Simulation summary

| formula | system | theory | remark | result |
|---|---|---|---|---|
| amorphous InGaZnO4 | reaction Ga-O + HF → Ga-F + H-O of one molecule with one Ga-O bond, at one 2 Å bond picked for a low transition state, with the attacked Ga bonded to 5 O, and the leaving O to 2 Ga and 2 In at angles of 93°, 100° and 121° to the bond, before the molecule comes | r²SCAN+rVV10 | a learned potential made the glass | atoms-in-molecules (AIM) charge on the Ga undergoing attack 1.94 e; AIM charge on the departing oxygen atom -1.31 e |
| a-Ga2O3 | reaction Ga-O + H2O → Ga-OH + H-O of one molecule with one Ga-O bond, in the transition state of attack at Ga bonded to 5 O, leaving O bonded to 3 Ga at 103° and 118° to the reacting bond, a single 1.89 Å bond selected for low TS energy | r²SCAN+rVV10 | a learned potential made the glass | atoms-in-molecules (AIM) charge on the Ga undergoing attack 1.96 e; AIM charge on the departing oxygen atom -1.26 e; Bader charge on the O atom of the molecule -1.30 e; Bader charge on the transferred H atom 0.65 e |